We ran RPBE//rev-vdW-DF2 on Co(NO) adsorbed on Si-terminated CoSi2(111) (remark: the same calculation in rev-vdW-DF2 missed its lab check) and found that its formation energy relative to Co(s), NH$_{3}$(g), H$_{2}$O(g) and H$_{2}$(g) is 1.30 eV.
When adsorbed CHCHC on Al-terminated θ-CuAl$_{2}$(001) is calculated with rev-vdW-DF2 (remark: this method missed its lab check), the energy of formation from CH$_{4}$(g) and H$_{2}$(g) is 3.70 eV.